Computed values

Q: What does optB86b-vdW give for Li4Hf2ZnIn5 (I4/mmm) (remark: doubtful: it includes the strain energy of another functional's geometry)?
A: The ΔH_mix relative to Li2HfZn3 (P4/mmm) and Li2HfIn3 (P4/mmm) is 3.921 meV/atom.

Task: estimate the SOGGA result for Sc2AgGa3 (P3m1).
Answer: average DOS within approximately ±0.2 eV of the Fermi level 0.349 states/eV per atom